DFT results

With hybrid DFT (HSE06), we obtain for KLiCrO4 [#82] an a of 5.558 Å, a lattice parameter c of 8.014 Å, a density ρ of 2.174 g/cm3 and a mean nearest-neighbor separation of 1.841 Å.

Calculations on Tl2NiV3O8 [#166] with PBE+U yield a magnetic moment per atom of 0.54 μB per atom.